Computed values

Calculations on a sheet of ZrSn4S2Se8 (Cm) (number of layers: 1) with optB88-vdW yield a computed smallest direct gap of 0.707 eV.